amorphous InGaZnO4 of low density (5.53 g/cm³), O atom (bonded to 3 In at 2.08 to 2.22 Å), defect-free, quenched sample 5 by HSE06 on r2SCAN geometries (remark: such values missed their lab check; a learned potential made the glass) → ¹⁷O quadrupolar coupling constant C_Q 2.30 MHz
amorphous indium gallium oxide with an atomic In:Ga ratio of 1:1, O atom (bonded to 2 In and 1 Ga; 3.86 Å from the defect) at interstitial H (charge +1; as a hydroxyl; nearest metals In at 2.7 Å, In at 2.7 Å, Ga at 2.8 Å, In at 2.8 Å and In at 2.9 Å) by HSE06 on r2SCAN geometries (remark: such values missed their lab check; a learned potential made the glass; includes a lasting rearrangement of the glass) → ¹⁷O quadrupolar coupling constant C_Q 5.14 MHz
amorphous In-Ga-Zn oxide (In:Ga:Zn = 1:1:2), O atom (bonded to 1 Ga and 2 Zn; 3.81 Å from the defect) at interstitial H (charge +1; as a hydroxyl; nearest metals Ga at 2.4 Å, Zn at 2.6 Å, Zn at 2.8 Å, Ga at 2.8 Å and In at 3.0 Å) by LAK on r2SCAN geometries (remark: such values missed their lab check; a learned potential made the glass) → ¹⁷O quadrupolar coupling constant C_Q 5.83 MHz
amorphous indium gallium zinc oxide with an atomic ratio of In:Ga:Zn = 1:1:4, O atom (bonded to 1 Ga and 2 Zn; 3.83 Å from the defect) at an O vacancy holding one H (charge +1; as H on metal; the missing O was bonded to 4 Zn; nearest metals Zn at 2.0 Å, Zn at 2.0 Å, Zn at 2.0 Å, Zn at 3.0 Å and Zn at 3.4 Å) by LAK on r2SCAN geometries (remark: such values missed their lab check; a learned potential made the glass) → ¹⁷O quadrupolar coupling constant C_Q 4.81 MHz